Simulation summary

CdZr (space group #129), neutral Cd vacancy (VCd), 36-atom cell; LDA; density of states within about 0.4 eV of the Fermi level 0.763 states/eV per atom
ordered InP0.625As0.375 (space group #156); TASK; calculated widest gap near the Fermi level 1.252 eV; calculated gap between filled and empty levels 1.252 eV
BaNiGa3 (space group I4mm), (100) surface, 6.6 Å film; r²SCAN; work function 3.27 eV
AuAsS4 (space group P-1), neutral Au vacancy (site 1 of 2), 36-atom cell, from the pure elements; MACE-MPA-0 (machine-learned potential) (remark: doubtful: it includes the strain energy of another functional's geometry); defect formation energy 0.43 eV